compound, space group, method, mean distance from I to its 3 nearest neighbours [Å], mean distance from Br to its 3 nearest neighbours [Å]
Sn4AsI2Br3, C2/m, DFT-HSE06, 3.142, 3.068
CdSn2IBr5, Cm, rVV10, 3.062, 2.995